compound	space group	system	theory	remark	relative energy ΔE with respect to the most favorable terrace site [eV]
Cu	Fm-3m	adsorbed atomic I on the (111) surface, unreconstructed, with the A step (close-packed, with a square microfacet), on the vicinal (557) surface with terraces 12.4 Å wide, one I per 7.6 Å of step, with I at the step, in an fcc hollow, bonded to 1 Cu of the step's edge and 2 Cu of the terrace	DFT (PBEsol)	not checked against measurements	-0.10
titanium mononitride	Fm3̄m	atomic copper adsorbed on the (100) surface, unreconstructed, with the step along [010], on the vicinal (501) surface with terraces 10.5 Å wide, one Cu per 8.4 Å of step, with Cu in the terrace's middle, bonded to 2 Ti of the terrace	r²SCAN+rVV10 on rescaled PBEsol geometries	not checked against measurements	0.00